First-principles data

hybrid DFT (HSE06) run on NaBa4Al2B8O18Cl3 (P42nm) finished: theoretical least direct gap = 6.09 eV, theoretical band gap with spin-orbit coupling = 6.08 eV
DFT (r2SCAN) run on orthorhombic Rh₄CuAl₃ (Pmmm) finished: elastic constant (C44) = 62.6 GPa, elastic constant (C55) = 124 GPa, elastic constant (C66) = 127 GPa
r2SCAN+U shifted to the HSE06 gap run on monoclinic Ca₂TaMoO₆ (C2/m) finished: refractive index at long wavelengths = 2.23, electronic permittivity = 4.95, refractive index at 589 nm = 2.35, birefringence at long wavelengths = 0.029, birefringence at 589 nm = 0.048, onset of direct absorption at 1 per μm = 2.99 eV
DFT (r2SCAN) run on orthorhombic ZrIrGe₂ (Immm) finished: absorption of a small sphere in water (400 to 700 nm) = 10 μm²/μm³, absorption of a small sphere in water (700 to 1350 nm) = 4.7 μm²/μm³
DFT (r2SCAN) run on trigonal Ba₃Rh₂H₁₂ (P3̄m1) finished: r2SCAN gap without the coupling = 3.27 eV
hybrid DFT (HSE06) run on Mg2CrO2(BO3) (Pbam) finished: sizes of the largest moments within atomic spheres (Cr) = 2.44 μB
DFT (r2SCAN) run on Ca2Zn3Ga4Ge (P-4m2) finished: unscreened plasma energy of free electrons = 5.07 eV, least unscreened plasma energy over polarisations = 1.90 eV, lowest plasmon = 13.44 eV, sunlight absorbed by an opaque piece = 38 %, daylight through a 10 nm film = 17 %, width of hyperbolic range = 0.00 eV
DFT (r2SCAN) run on tetragonal CsAg₂Hg₂F₇ (I4/mmm) finished: formation energy = -1.7 eV per atom
DFT (r2SCAN) run on SrGa4O7 (Pmn21) finished: mean Bader basin volume (Sr) = 20.7 Å³, mean Bader basin volume (Ga) = 8.8 Å³, mean Bader basin volume (O) = 16.2 Å³
DFT (r2SCAN) run on orthorhombic Ti₄ZnC₂ (Cmcm) finished: resistivity times mean free path along worst axis = 29.5 ×10⁻¹⁶ Ω m²
r2SCAN shifted to the HSE06 gap run on Fr2RbInF6 (Fm-3m) finished: onset of direct absorption at 10 per μm = 8.34 eV, direct absorption at 589 nm = 0.00 per μm, efficiency of an ideal solar cell 0.5 μm thick by direct absorption = 0.0 %
DFT (r2SCAN) run on trigonal zinc sulfide (P3m1) finished: electron density of states mass = 0.20 m_e, effective density of conduction states at 300 K = 2.3e+18 per cm³, distance to the next conduction band = 0.01 eV, hole mass = 1.3 m_e, hole density of states mass = 1.9 m_e, effective density of valence states at 300 K = 6.6e+19 per cm³; vs lab value: ZnS (wurtzite, P63mc): hole mass = 0.6 m_e
hybrid DFT (HSE06) run on RbPb2BiCl8 (P2/m) finished: theoretical band gap = 3.6 eV
hybrid DFT (HSE06) run on monoclinic manganese titanate (C2/m) finished: theoretical least direct gap = 3.76 eV
DFT (r2SCAN) run on tetragonal Mg₄CuGa₅ (I4) finished: electrons per atom (filled shells, Cu 3d) = 9.7, band centre from the Fermi level (filled shells, Cu 3d) = -3.71 eV, electrons per atom (filled shells, Ga 4s) = 1.3, band centre from the Fermi level (filled shells, Ga 4s) = -6.15 eV, electrons per atom (filled shells, Ga 4p) = 2.7, band centre from the Fermi level (filled shells, Ga 4p) = -3.08 eV
DFT (r2SCAN) run on CaRu2B2 (I4/mmm) finished: permittivity at 633 nm (ε1) = 6.5, permittivity at 633 nm (ε2) = 10
DFT (r2SCAN) run on orthorhombic CeNiGe₂ (Cmcm) finished: mean Bader basin volume (Ce) = 20.7 Å³, mean Bader basin volume (Ni) = 14.2 Å³, mean Bader basin volume (Ge) = 19.9 Å³
DFT (r2SCAN) run on rhombohedral Pu₂Al₃Ge (R3̄m) finished: mean Bader charge (Pu) = 0.85 e, mean Bader charge (Al) = 0.00 e, mean Bader charge (Ge) = -1.70 e
r2SCAN+U run on orthorhombic BaNp₂F₁₁ (Ima2) finished: field gradient Vzz (Ba) = 9.64 ×10²¹ V/m², field gradient's asymmetry (Ba) = 0.44, quadrupole coupling size (Ba) = 55.0 MHz, highest NQR line (Ba) = 28.4 MHz
DFT (r2SCAN) run on Hf6IrAl2 (P-62m) finished: absorption of a small sphere in water (400 to 700 nm) = 14 μm²/μm³, absorption of a small sphere in water (700 to 1350 nm) = 5.5 μm²/μm³
DFT (r2SCAN) run on orthorhombic Ir₄AlB₃ (Pmmm) finished: formation energy = -0.4 eV per atom
r2SCAN+rVV10 run on monoclinic Ba₆AsTe₂At₃ (C2/m) finished: electrons per atom (filled shells, Ba 5p) = 5.9, band centre from the Fermi level (filled shells, Ba 5p) = -15.00 eV, electrons per atom (filled shells, As 4s) = 1.8, band centre from the Fermi level (filled shells, As 4s) = -10.21 eV, electrons per atom (filled shells, As 4p) = 5.0, band centre from the Fermi level (filled shells, As 4p) = -2.30 eV
r2SCAN+SOC run on triclinic Lu₅GaS₉ (P1̄) finished: valence split off energy = 0.098 eV, valence spin splitting = 0.00 meV, valence spin splitting coefficient α = 0.00 eV Å, conduction spin splitting = 0.00 meV, conduction spin splitting coefficient α = 0.00 eV Å
DFT (r2SCAN) run on cubic Fe₂MoAl (Fm3̄m) finished: mean Bader basin volume (Fe) = 14.3 Å³, mean Bader basin volume (Mo) = 15.8 Å³, mean Bader basin volume (Al) = 7.5 Å³
DFT (r2SCAN) run on tetragonal LaNiPdSbAs (P4/nmm) finished: unscreened plasma energy of free electrons = 3.64 eV, least unscreened plasma energy over polarisations = 2.68 eV, lowest plasmon = 14.71 eV, sunlight absorbed by an opaque piece = 47 %, daylight through a 10 nm film = 31 %, width of hyperbolic range = 0.00 eV
r2SCAN shifted to the HSE06 gap run on triclinic KSnO₂ (P1̄) finished: refractive index at long wavelengths = 1.91, electronic permittivity = 3.64, refractive index at 589 nm = 1.98, birefringence at long wavelengths = 0.087, birefringence at 589 nm = 0.095, Abbe number = 17
DFT (r2SCAN) run on monoclinic YSc₂Ag₆ (C2/m) finished: nearest neighbours (Ag–Ag) = 2.90 Å, nearest neighbours (Sc–Ag) = 2.93 Å, nearest neighbours (Y–Ag) = 2.93 Å
DFT (r2SCAN) run on SrMg3SiN4 (I41/a) finished: electron density of states mass = 0.34 m_e, effective density of conduction states at 300 K = 4.9e+18 per cm³, distance to the next conduction band = 0.22 eV, hole mass = 2.5 m_e, hole density of states mass = 4.1 m_e, effective density of valence states at 300 K = 2.1e+20 per cm³
r2SCAN+rVV10 run on tetragonal La₄YS₄ (I4/m) finished: elastic constant (C11) = 143 GPa, elastic constant (C12) = 42.5 GPa, elastic constant (C13) = 29.8 GPa, elastic constant (C33) = 174 GPa, elastic constant (C44) = 24.2 GPa, elastic constant (C66) = 41.9 GPa
DFT (r2SCAN) run on orthorhombic TmPdZn (Pnma) finished: mean Bader charge (Tm) = 1.60 e, mean Bader charge (Pd) = -1.43 e, mean Bader charge (Zn) = -0.17 e
DFT (r2SCAN) run on orthorhombic Sc₄AuCSb (Cmcm) finished: states at Fermi level with spin-orbit coupling = 0.47 per eV per atom
DFT (r2SCAN) run on hexagonal MgRh₆P₄ (P6̄m2) finished: plasma frequency = 2.59 eV, rms Fermi velocity = 3.03 ×10⁵ m/s, resistivity times mean free path = 24.3 ×10⁻¹⁶ Ω m², lowest plasma frequency = 2.59 eV, highest plasma frequency = 2.59 eV, resistivity times mean free path along best axis = 23.9 ×10⁻¹⁶ Ω m²